Simulation summary

According to DFT-r2SCAN, K2Ga2O(PO4)2 in P-1 has a closest P–O contact distance of 1.49 Å, a closest Ga–O contact distance of 1.76 Å and a closest K–O contact distance of 2.68 Å.
At the DFT-r2SCAN level, NiTi2Te4 (nickel titanium telluride) in C2/m shows an electron occupation of the 3d subshell per nickel atom of 8.9, an occupied Ni 3d band center relative to the Fermi level of -2.06 eV, an electron occupation of the 3d subshell per titanium atom of 2.9, an occupied Ti 3d band center relative to the Fermi level of -2.24 eV, an electron occupation of the 5s subshell per tellurium atom of 1.8 and an occupied Te 5s band center relative to the Fermi level of -11.84 eV.
According to DFT-r2SCAN, Ge2 Si1 Sr2 in C2/m has a volume-normalized absorption cross section of a small nanosphere in water (400–700 nm) of 13 μm²/μm³ and a volume-normalized absorption cross section of a small nanosphere in water (700–1350 nm) of 7.3 μm²/μm³.
At the DFT-r2SCAN level, Mg3SeO6 in R-3 shows an energy above the hull (EAH) of 14 meV per atom, an atomisation energy per atom of 4.59 eV/atom and a ρ_calc of 4.04 g/cc.
At the r2SCAN+U level, Zn2FeTa2O8 (zinc iron tantalum oxide) in C2/c shows a closest Ta–O contact distance of 1.84 Å, a closest Zn–O contact distance of 1.95 Å and a closest Fe–O contact distance of 2.05 Å.
At the DFT-r2SCAN level, Rh2CuSb (rhodium copper antimonide) in Fm-3m shows a volume-normalized absorption cross section of a small nanosphere in water (400–700 nm) of 19 μm²/μm³ and a volume-normalized absorption cross section of a small nanosphere in water (700–1350 nm) of 6.0 μm²/μm³.
According to DFT-r2SCAN, Hf2ZrPd4As4 (hafnium zirconium palladium arsenide) in Pm has a shear modulus μ of 55.7 GPa, an E of 147 GPa, a Poisson's ratio (μ) of 0.32, a ρ_calc of 9.82 g/cc, a modulus of hydrostatic compression of 134 GPa and a universal anisotropy of 0.24.
At the DFT-r2SCAN level, Ca2MgAg3Al4 in P-4m2 shows a formation energy of -0.22 eV/atom.